Computed values

dried amorphous SiO2, with strained, exposed Si and 1.4 free OH per nm², C atom (in CHO2; bonded to H and 2 O) of reacted HCOOH (split into CHO2 (on Si) and H (on O)), coverage 0.69 per nm² by HSE06 ΔSCF on r2SCAN+rVV10 geometries (remark: its lab check passed, but had no case like this; one small patch, and a learned potential made the glass; the surface is metastable, as it has a lower form; other products may be lower; less sure, as electrons probably drifted into a level that the hole pulls down) -> core-level C 1s binding energy (from the vacuum level of the adsorbate-free surface, calibrated to one measured line) 295.80 eV